formula & space group & system & method & remark & result \\
\hline
Pd2Ni5 & R-3m & spins ferromagnetic & r2SCAN & - & spin polarisation near the Fermi level -72.02 %; highest spin magnetic moment among all atomic sites 0.830 μB \\
HfTaTi$_{2}$O$_{8}$ & Pmmm & - & vdW-DF-cx & - & spin polarisation near the Fermi level 19.09 %; highest spin magnetic moment among all atomic sites 0.291 μB \\
Li$_{2}$Fe$_{3}$TeO$_{8}$ & P6$_{3}$mc & ε$_{biax}$ = +2.25% in the (0001) plane & PBE & - & spin polarisation near the Fermi level -43.38 %; highest spin magnetic moment among all atomic sites 3.875 μB; energy difference ΔE with respect to the unstrained lattice 5.408 meV per atom; mean in-plane stress σ$_{∥}$ (positive = tensile) 4.102 GPa \\
spinel Co$_{3}$Se$_{4}$ & Fd$\bar{3}$m & - & PBE & doubtful & spin polarisation near the Fermi level -4.14 %; highest spin magnetic moment among all atomic sites 0.165 μB \\
CrMnV$_{2}$O$_{8}$ & C2/m & ε$_{biax}$ = -1% in the (001) plane & LDA & - & spin polarisation near the Fermi level 34.74 %; highest spin magnetic moment among all atomic sites 3.343 μB; energy difference ΔE with respect to the unstrained lattice 1.881 meV per atom; mean in-plane stress σ$_{∥}$ (positive = tensile) -2.433 GPa \\
LaCoO2Te & Pmm2 & - & PBE & - & spin polarisation near the Fermi level -59.94 %; highest spin magnetic moment among all atomic sites 2.026 μB \\
Ba2TiRuO6 & P4/mmm & - & PBE & doubtful & spin polarisation near the Fermi level 22.12 %; highest spin magnetic moment among all atomic sites 0.472 μB \\
LaYCo$_{2}$O$_{6}$ & P$\bar{3}$m1 & - & PBEsol & not the ground state & spin polarisation near the Fermi level -81.12 % \\